Computed values

Calculations on the (010) surface of Mo2WTa (Imm2, no. 44) (6.7 Å slab) with hybrid DFT (HSE06) yield a DOS within ~0.2 eV of EF of 0.787 states/eV per atom.
With hybrid DFT (HSE06), we obtain for the (001) surface of ZrHf2CN2 (Immm, no. 71) (9.7 Å slab) a DOS within ~0.2 eV of EF of 0.375 states/eV per atom.
Calculations on V5Co (Cmmm) with DFT (PBEsol) yield a DOS within ~0.2 eV of EF of 0.944 states/eV per atom, a GH of 66.67 GPa, a VRH Young's modulus of 181.4 GPa, a ν_VRH of 0.360, a polycrystalline longitudinal elastic wave velocity vl of 6.575 km s⁻¹ and a transverse elastic wave velocity in the polycrystal of 3.075 km s⁻¹.
Calculations on the (10-10) surface of Ti6NO (P-31c, no. 163) (8.9 Å slab) with hybrid DFT (HSE06) yield a DOS within ~0.2 eV of EF of 0.421 states/eV per atom.
With DFT (PBEsol), we obtain for the (10-11) surface of CuCo4 (R-3m, no. 166) (4.2 Å slab) a DOS within ~0.2 eV of EF of 1.095 states/eV per atom, an electron spin polarization in an energy window around EF of -71.99 % and a maximum spin magnetic moment on a single atom of 1.872 Bohr magnetons.
With MS0, we obtain for Ti2Zr2N3 (C2/m, no. 12) a DOS within ~0.2 eV of EF of 0.452 states/eV per atom.
Calculations on a (100) thin film of Zn2Pd2Zr (film thickness ~11 Å, plane indexed on the ordered lattice, Au replacing the outermost Pd atoms) with DFT (r2SCAN) yield a DOS within ~0.2 eV of EF of 0.649 states/eV per atom.
With vdW-DF-cx, we obtain for the (010) surface of Pd5Rh (Cmmm, no. 65) (17.4 Å slab) a DOS within ~0.2 eV of EF of 2.106 states/eV per atom.